{"compound": "α-Al2O3", "space_group": "R-3c, #167", "system": "Cr on the Al site (Cr_Al), charge +2, spin 1/2, about C1 symmetry, nucleus: O with 1 Cr at 1.82 Å and 3 Al at 1.92 to 2.07 Å, 1.82 Å from the atom with the most spin", "method": "HSE", "isotropic part of the ¹⁷O hyperfine tensor [MHz]": -0.36, "¹⁷O dipolar hyperfine coupling T (A∥ = a_iso + 2T) [MHz]": -11.4, "Voronoi atomic spin population ρ [electrons]": 0.027, "spin-up minus spin-down p occupation in the atom's PAW sphere [electrons]": 0.014}
{"compound": "baddeleyite (ZrO2)", "system": "C-Si pair (C_O–Si_Zr), charge +3, spin 1/2, on the O site with 3 Zr at a mean 2.09 Å, about C1 symmetry, nucleus: O with 1 Si at 1.74 Å and 3 Zr at 2.21 to 2.46 Å, 2.63 Å from the atom with the most spin", "method": "HSE", "isotropic part of the ¹⁷O hyperfine tensor [MHz]": -8.52, "¹⁷O dipolar hyperfine coupling T (A∥ = a_iso + 2T) [MHz]": -2.84, "electric quadrupole interaction constant eQV_zz/h of O-17 [MHz]": -2.65, "quadrupolar asymmetry parameter η_Q": 0.02, "Voronoi atomic spin population ρ [electrons]": 0.017, "s-projected spin magnetization within the atom's PAW sphere [electrons]": 0.001}
{"compound": "tetragonal SrTiO3", "space_group": "I4/mcm", "system": "Rh on Ti's site, charge +1, spin 1, about C1 symmetry, nucleus: O with 1 Ti at 1.93 Å, 1 Rh at 1.99 Å and 2 Sr at 2.67 to 2.70 Å, 1.99 Å from the atom with the most spin", "method": "HSE", "remark": "some of the distortion may be the host's own", "isotropic part of the ¹⁷O hyperfine tensor [MHz]": -0.19, "¹⁷O dipolar hyperfine coupling T (A∥ = a_iso + 2T) [MHz]": -2.68, "electric quadrupole interaction constant eQV_zz/h of O-17 [MHz]": -5.71, "quadrupolar asymmetry parameter η_Q": 0.14, "Voronoi atomic spin population ρ [electrons]": 0.020, "spin-up minus spin-down p occupation in the atom's PAW sphere [electrons]": 0.013}
{"compound": "HfO2", "space_group": "Pca2_1, #29", "system": "F-La pair (F_O–La_Hf), charge +1, spin 1/2, on the O site with 3 Hf at a mean 2.10 Å, about C1 symmetry, nucleus: O with 1 O at 2.07 Å and 4 Hf at 2.19 to 2.33 Å, 2.07 Å from the atom with the most spin", "method": "DD-PBE0 on HSE06 geometries", "remark": "a lower, rearranged state exists; the electron may be partly the host's own", "isotropic part of the ¹⁷O hyperfine tensor [MHz]": -68.0, "¹⁷O dipolar hyperfine coupling T (A∥ = a_iso + 2T) [MHz]": -65.7, "electric quadrupole interaction constant eQV_zz/h of O-17 [MHz]": -6.38, "Voronoi atomic spin population ρ [electrons]": 0.400}